SrInP in P4/nmm, tetragonal, (1 0 0)-oriented surface, thickness t = 10.7 Å by DFT (r2SCAN) -> electronic density of states near the Fermi level (within about 0.2 eV) 0.344 states/eV per atom
Cu3Au-type MnPd₃, (1 1 1)-oriented surface, thickness t = 11.1 Å by DFT (LDA) (remark: doubtful) -> electronic density of states near the Fermi level (within about 0.2 eV) 1.047 states/eV per atom
VNi3 in P63/mmc, (0001) surface, 8.2 Å film by HISS -> electronic density of states near the Fermi level (within about 0.2 eV) 0.283 states/eV per atom
YZrPSe in R3m by DFT-PBEsol -> electronic density of states near the Fermi level (within about 0.2 eV) 0.295 states/eV per atom, mean Fermi velocity ⟨vF⟩ 3.478 10⁵ m/s
RhPt₂Sn₄ in R3̄m, rhombohedral, (101̄1)-oriented surface, thickness t = 10.9 Å by DFT-PBEsol (remark: doubtful) -> electronic density of states near the Fermi level (within about 0.2 eV) 0.445 states/eV per atom
Ba₂MgAu in R3m, rhombohedral, (112̄0)-oriented surface, thickness t = 14.2 Å by hybrid DFT (HSE06) -> electronic density of states near the Fermi level (within about 0.2 eV) 0.741 states/eV per atom
BaY2Ag3, (110) film, about 8 Å thick (on the ordered crystal's own axes), with Eu for the outermost Ba by DFT-PBEsol -> electronic density of states near the Fermi level (within about 0.2 eV) 1.028 states/eV per atom, spin polarisation of the electronic states near the Fermi level 13.21 %, max. atomic spin moment ms 6.992 μ_B
Y2Pd2In in P4/mbm, (100) surface, 15.3 Å film by MS-B86bl (remark: doubtful) -> electronic density of states near the Fermi level (within about 0.2 eV) 0.600 states/eV per atom